First-principles data

- Cs2VSe3 (cesium vanadium selenide) [Cmcm]: HSE computed least direct gap 1.43 eV, computed band gap with spin-orbit coupling 1.38 eV
- AgBO4Zn2 [I-42m]: r²SCAN+rVV10 density 6.33 g/cm³, energy above competing phases 36 meV/atom, cohesive energy 4.70 eV/atom
- Pr7Ni3 intermetallic [P63mc]: BEEF-vdW volume 28.3 Å³ per atom
- LiDySe2 (lithium dysprosium selenide) [R-3m], (0001) face: r²SCAN+rVV10 surface energy 0.44 J/m²